Calculated properties

With r²SCAN, we obtain for Sr2Ag3InGe4 (strontium silver indium germanide) (P-4m2) a lightness in the CIE L*a*b* color space of 74, a redness (a*) of -1, a CIELAB yellow-blue coordinate b* of -1 and a C*ab of 2.

With r²SCAN, we obtain for the Pd-In-Bi compound Pd6In2Bi (P-62m) a lightness in the CIE L*a*b* color space of 82, a redness (a*) of -2, a CIELAB yellow-blue coordinate b* of 8 and a C*ab of 9.

Calculations on SbSe (P-3m1) with r²SCAN+rVV10 yield a lightness in the CIE L*a*b* color space of 82, a redness (a*) of -2, a CIELAB yellow-blue coordinate b* of -2 and a C*ab of 3.

With r²SCAN, we obtain for Sc2FePtC (scandium iron platinum carbide) (P4/mmm) a lightness in the CIE L*a*b* color space of 73, a redness (a*) of -1, a CIELAB yellow-blue coordinate b* of 1 and a C*ab of 2.

Calculations on TiNbGe (titanium niobium germanide) (P-62m) with r²SCAN yield a lightness in the CIE L*a*b* color space of 82, a redness (a*) of -2, a CIELAB yellow-blue coordinate b* of 18 and a C*ab of 18.

With r²SCAN, we obtain for the La-Y-Ni compound La2YNi2 (Cmmm) a lightness in the CIE L*a*b* color space of 81, a redness (a*) of 1, a CIELAB yellow-blue coordinate b* of -1 and a C*ab of 1.

With r²SCAN, we obtain for the Sr-La-Sn compound SrLaSn6 (P4/mmm) a lightness in the CIE L*a*b* color space of 90, a redness (a*) of 0.00, a CIELAB yellow-blue coordinate b* of 5 and a C*ab of 5.

With r²SCAN, we obtain for LaPd4Te2 (lanthanum palladium telluride) (P4_2/mnm) a lightness in the CIE L*a*b* color space of 74, a redness (a*) of 1, a CIELAB yellow-blue coordinate b* of 5 and a C*ab of 5.

With r²SCAN, we obtain for ThCr2Si2-type PrCo2Si2 (I4/mmm) a lightness in the CIE L*a*b* color space of 70, a redness (a*) of 0.00, a CIELAB yellow-blue coordinate b* of 3 and a C*ab of 3.

Calculations on Pt2AuGe4 (platinum gold germanide) (R-3m) with r²SCAN yield a lightness in the CIE L*a*b* color space of 81, a redness (a*) of 5, a CIELAB yellow-blue coordinate b* of -1 and a C*ab of 5.

With r²SCAN, we obtain for Sc2Ni3Si5 (scandium nickel silicide) (Ibam) a lightness in the CIE L*a*b* color space of 76, a redness (a*) of 1, a CIELAB yellow-blue coordinate b* of 0.00 and a C*ab of 2.

Calculations on LiRh3 (Imm2) with r²SCAN yield a lightness in the CIE L*a*b* color space of 89, a redness (a*) of 0.00, a CIELAB yellow-blue coordinate b* of 1 and a C*ab of 1.